amorphous indium gallium zinc oxide with an atomic ratio of In:Ga:Zn = 1:2:1, O atom (neighbours Zn at 1.91 Å (which has 4 O), Zn at 1.92 Å (4 O), In at 2.19 Å (4 O), Zn at 2.25 Å (4 O); 2.25 Å from the defect) at an O vacancy holding one H (charge +1; as H on metal; the missing O was bonded to 1 In, 1 Ga and 1 Zn; nearest metals Ga at 1.8 Å, In at 2.1 Å, Zn at 2.5 Å, Ga at 2.8 Å and Zn at 3.4 Å) by r2SCAN (remark: not checked against measurements; a learned potential made the glass; without the cell's charged background, about 0.2 eV higher per unit of positive charge; with the core hole its sign may differ) -> initial-state O 1s core-level binding energy shift relative to the O average in the defect-free film 0.07 eV, O 1s binding energy shift without final-state effects, relative to the same atom in the absence of the defect 0.68 eV
a-InGaZnO4 at a low density of 5.24 g/cm³, O atom (bonded to 2 In and 1 Zn; 3.15 Å from the defect) at an O vacancy (charge 0; the missing O was bonded to 1 In and 2 Zn; nearest metals Zn at 1.6 Å, In at 1.8 Å, Zn at 2.1 Å, Zn at 3.8 Å and In at 4.0 Å) by r2SCAN (remark: not checked against measurements; a learned potential made the glass; with the core hole its sign may differ) -> initial-state O 1s core-level binding energy shift relative to the O average in the defect-free film -0.48 eV, O 1s binding energy shift without final-state effects, relative to the same atom in the absence of the defect -0.07 eV
amorphous indium gallium zinc oxide with an atomic ratio of In:Ga:Zn = 1:4:1, O atom (bonded to 3 Ga; 3.38 Å from the defect) at an O vacancy (charge 0; the missing O was bonded to 1 In and 2 Ga; nearest metals Ga at 1.6 Å, Ga at 1.7 Å, In at 2.0 Å, Ga at 3.0 Å and Ga at 3.3 Å) by r2SCAN (remark: not checked against measurements; a learned potential made the glass; with the core hole its sign may differ) -> initial-state O 1s core-level binding energy shift relative to the O average in the defect-free film 0.95 eV, O 1s binding energy shift without final-state effects, relative to the same atom in the absence of the defect 0.00 eV
amorphous indium gallium zinc oxide with an atomic ratio of In:Ga:Zn = 3:1:1, O atom (bonded to 3 In and 1 Ga; 3.12 Å from the defect) at interstitial H (charge +1; as a hydroxyl; nearest metals In at 2.6 Å, In at 2.6 Å, In at 2.8 Å, In at 2.9 Å and In at 3.1 Å) by r2SCAN (remark: not checked against measurements; a learned potential made the glass; without the cell's charged background, about 0.2 eV higher per unit of positive charge; with the core hole its sign may differ) -> initial-state O 1s core-level binding energy shift relative to the O average in the defect-free film 0.00 eV, O 1s binding energy shift without final-state effects, relative to the same atom in the absence of the defect 0.05 eV
amorphous indium-gallium oxide (1:2 In:Ga), O atom (bonded to 2 In and 1 Ga; 2.79 Å from the defect) at an O vacancy holding one H (charge -1; as H on metal; the missing O was bonded to 4 In; nearest metals In at 2.0 Å, In at 2.1 Å, In at 2.2 Å, In at 2.8 Å and Ga at 3.3 Å) by r2SCAN (remark: not checked against measurements; a learned potential made the glass; metals trap two of the electrons, and in HSE06 such forms are almost never as stable as charge +1; without the cell's charged background, about 0.2 eV higher per unit of positive charge; with the core hole its sign may differ) -> initial-state O 1s core-level binding energy shift relative to the O average in the defect-free film -0.12 eV, O 1s binding energy shift without final-state effects, relative to the same atom in the absence of the defect -0.34 eV
amorphous indium gallium zinc oxide with an atomic ratio of In:Ga:Zn = 2:1:1, O atom (bonded to 3 In and 1 Zn; 3.00 Å from the defect) at interstitial H (charge +1; as a hydroxyl; nearest metals Ga at 2.5 Å, In at 2.6 Å, In at 2.6 Å, Zn at 2.8 Å and In at 2.9 Å) by r2SCAN (remark: not checked against measurements; a learned potential made the glass; without the cell's charged background, about 0.2 eV higher per unit of positive charge; with the core hole its sign may differ) -> initial-state O 1s core-level binding energy shift relative to the O average in the defect-free film -0.13 eV, O 1s binding energy shift without final-state effects, relative to the same atom in the absence of the defect 0.04 eV
amorphous-phase Ga2O3, O atom (bonded to 3 Ga; 2.59 Å from the defect) at interstitial H (charge -1; as H on metal; nearest metals Ga at 1.5 Å, Ga at 1.9 Å, Ga at 2.9 Å, Ga at 3.2 Å and Ga at 3.3 Å) by r2SCAN (remark: not checked against measurements; a learned potential made the glass; usually not the lowest form at this charge; without the cell's charged background, about 0.2 eV higher per unit of positive charge; with the core hole its sign may differ) -> initial-state O 1s core-level binding energy shift relative to the O average in the defect-free film -0.23 eV, O 1s binding energy shift without final-state effects, relative to the same atom in the absence of the defect -0.34 eV
amorphous indium gallium zinc oxide with an atomic ratio of In:Ga:Zn = 2:1:2, O atom (bonded to 2 In, 1 Ga and 1 Zn; 2.68 Å from the defect) at interstitial H (charge -1; as a hydroxyl; nearest metals Zn at 2.4 Å, Ga at 2.5 Å, Ga at 2.6 Å, In at 2.8 Å and Ga at 2.8 Å) by r2SCAN (remark: not checked against measurements; a learned potential made the glass; the structure isn't a minimum in HSE06; it may ionize in a larger cell; metals trap two of the electrons, and in HSE06 such forms are almost never as stable as charge +1; includes a lasting rearrangement of the glass; without the cell's charged background, about 0.2 eV higher per unit of positive charge; with the core hole its sign may differ) -> initial-state O 1s core-level binding energy shift relative to the O average in the defect-free film -0.27 eV, O 1s binding energy shift without final-state effects, relative to the same atom in the absence of the defect -0.11 eV
amorphous indium gallium zinc oxide with an atomic ratio of In:Ga:Zn = 4:2:3, O atom (bonded to 2 In and 1 Ga; 1.83 Å from the defect) at interstitial H (charge +1; as a hydroxyl; nearest metals In at 2.6 Å, In at 2.6 Å, In at 2.7 Å, Ga at 2.8 Å and In at 3.0 Å) by r2SCAN (remark: not checked against measurements; a learned potential made the glass; without the cell's charged background, about 0.2 eV higher per unit of positive charge; with the core hole its sign may differ) -> initial-state O 1s core-level binding energy shift relative to the O average in the defect-free film 0.03 eV, O 1s binding energy shift without final-state effects, relative to the same atom in the absence of the defect 0.40 eV
amorphous gallium-zinc oxide (5:1 Ga:Zn), O atom (bonded to 3 Ga; 2.19 Å from the defect) at interstitial H (charge -1; as a hydroxyl; nearest metals Ga at 2.3 Å, Zn at 2.8 Å, Ga at 3.0 Å, Ga at 3.1 Å and Ga at 3.1 Å) by r2SCAN (remark: not checked against measurements; a learned potential made the glass; metals trap two of the electrons, and in HSE06 such forms are almost never as stable as charge +1; without the cell's charged background, about 0.2 eV higher per unit of positive charge; with the core hole its sign may differ) -> initial-state O 1s core-level binding energy shift relative to the O average in the defect-free film 0.00 eV, O 1s binding energy shift without final-state effects, relative to the same atom in the absence of the defect 0.22 eV
amorphous indium gallium zinc oxide with an atomic ratio of In:Ga:Zn = 4:1:1, O atom (bonded to 4 In; 3.88 Å from the defect) at interstitial H (charge -1; as a hydroxyl; nearest metals Ga at 2.5 Å, Zn at 2.7 Å, In at 2.7 Å, Zn at 3.1 Å and In at 3.2 Å) by r2SCAN (remark: not checked against measurements; a learned potential made the glass; it may ionize in a larger cell; metals trap two of the electrons, and in HSE06 such forms are almost never as stable as charge +1; without the cell's charged background, about 0.2 eV higher per unit of positive charge; with the core hole its sign may differ) -> initial-state O 1s core-level binding energy shift relative to the O average in the defect-free film -0.49 eV, O 1s binding energy shift without final-state effects, relative to the same atom in the absence of the defect -0.03 eV
amorphous In-Ga-Zn oxide (In:Ga:Zn = 1:3:6), O atom (bonded to 4 Zn; 2.87 Å from the defect) at interstitial H (charge +1; as a hydroxyl; nearest metals Zn at 2.4 Å, Zn at 2.5 Å, Zn at 2.6 Å, Zn at 2.8 Å and Zn at 2.9 Å) by r2SCAN (remark: not checked against measurements; a learned potential made the glass; includes a lasting rearrangement of the glass; without the cell's charged background, about 0.2 eV higher per unit of positive charge; with the core hole its sign may differ) -> initial-state O 1s core-level binding energy shift relative to the O average in the defect-free film 0.07 eV, O 1s binding energy shift without final-state effects, relative to the same atom in the absence of the defect -0.43 eV
amorphous indium-zinc oxide (1:1 In:Zn), O atom (bonded to 3 In and 2 Zn; to 2 In and 2 Zn without the defect; 3.41 Å from the defect) at an O vacancy holding one H (charge +1; as H on metal; the missing O was bonded to 4 In; nearest metals In at 2.1 Å, In at 2.2 Å, In at 2.2 Å, In at 2.4 Å and Zn at 3.5 Å) by r2SCAN (remark: not checked against measurements; a learned potential made the glass; without the cell's charged background, about 0.2 eV higher per unit of positive charge; with the core hole its sign may differ) -> initial-state O 1s core-level binding energy shift relative to the O average in the defect-free film -0.11 eV, O 1s binding energy shift without final-state effects, relative to the same atom in the absence of the defect 0.19 eV
amorphous indium gallium zinc oxide with an atomic ratio of In:Ga:Zn = 3:1:2, O atom (bonded to 1 In, 1 Ga and 1 Zn; 3.55 Å from the defect) at interstitial H (charge -1; as a hydroxyl; nearest metals Zn at 2.2 Å, In at 2.5 Å, In at 2.7 Å, Ga at 3.3 Å and Ga at 3.3 Å) by r2SCAN (remark: not checked against measurements; a learned potential made the glass; the structure isn't a minimum in HSE06; it may ionize in a larger cell; metals trap two of the electrons, and in HSE06 such forms are almost never as stable as charge +1; includes a lasting rearrangement of the glass; without the cell's charged background, about 0.2 eV higher per unit of positive charge; with the core hole its sign may differ) -> initial-state O 1s core-level binding energy shift relative to the O average in the defect-free film 0.53 eV, O 1s binding energy shift without final-state effects, relative to the same atom in the absence of the defect 0.62 eV
amorphous indium gallium zinc oxide with an atomic ratio of In:Ga:Zn = 5:1:6, O atom (of a hydroxyl; neighbours Zn at 2.06 Å (which has 4 O), Zn at 2.11 Å (4 O), In at 2.25 Å (6 O); H at 1.001 Å; 1.0 Å from the defect) at interstitial H (charge +1; as a hydroxyl; nearest metals Zn at 2.4 Å, Zn at 2.5 Å, In at 2.5 Å, Zn at 2.5 Å and Ga at 2.6 Å) by r2SCAN (remark: not checked against measurements; a learned potential made the glass; without the cell's charged background, about 0.2 eV higher per unit of positive charge; with the core hole its sign may differ) -> initial-state O 1s core-level binding energy shift relative to the O average in the defect-free film 0.76 eV, O 1s binding energy shift without final-state effects, relative to the same atom in the absence of the defect 1.42 eV
amorphous In-Ga-Zn oxide (In:Ga:Zn = 1:3:2), O atom (bonded to 1 In, 1 Ga and 2 Zn; 3.57 Å from the defect) at interstitial H (charge -1; as a hydroxyl; nearest metals Zn at 2.4 Å, In at 2.7 Å, In at 2.8 Å, Ga at 2.8 Å and Ga at 3.0 Å) by r2SCAN (remark: not checked against measurements; a learned potential made the glass; it may ionize in a larger cell; metals trap two of the electrons, and in HSE06 such forms are almost never as stable as charge +1; without the cell's charged background, about 0.2 eV higher per unit of positive charge; with the core hole its sign may differ) -> initial-state O 1s core-level binding energy shift relative to the O average in the defect-free film 0.14 eV, O 1s binding energy shift without final-state effects, relative to the same atom in the absence of the defect 0.06 eV